Simulation summary

Calculations on Mg2NbN3 in Cmc21, No. 36 with r2SCAN yield a shear modulus of 52 GPa and a Young's modulus of 137 GPa.
With r2SCAN, we obtain for NaVO2 in R-3m a shear modulus of 85 GPa and a Young's modulus of 208 GPa.
Calculations on Sc3SeS2 in P63/mmc, No. 194 with r2SCAN yield a shear modulus of 55 GPa and a Young's modulus of 141 GPa.
With r2SCAN, we obtain for Y2Ni3Rh in R-3m, No. 166 a shear modulus of 47 GPa and a Young's modulus of 125 GPa.
Calculations on CuNbO3F in P-1, No. 2 with r2SCAN+U yield a shear modulus of 51 GPa and a Young's modulus of 131 GPa.
Calculations on β-lithium sulfate in P21/c, No. 14 with r2SCAN+rVV10 yield a shear modulus of 18 GPa and a Young's modulus of 46 GPa.
Calculations on TiFe6Al6 in Immm with r2SCAN yield a shear modulus of 96 GPa and a Young's modulus of 233 GPa.
Calculations on anti-CdI2-type dititanium oxide in P-3m1, No. 164 with r2SCAN+D4 yield a shear modulus of 122 GPa and a Young's modulus of 305 GPa.